Simulation summary

r2SCAN meta-GGA gives CaMnFeC2 (I-4m2) a mean Ca Bader volume of 13.0 Å³, a mean Mn Bader volume of 9.4 Å³, a mean Fe Bader volume of 10.1 Å³ and a mean C Bader volume of 13.8 Å³.
r2SCAN meta-GGA predicts that Nb (Fddd) has a L* (CIELAB colour) of 84, a colour parameter a* of -3, a CIELAB b* of 5 and a CIE 1976 a,b chroma of 6.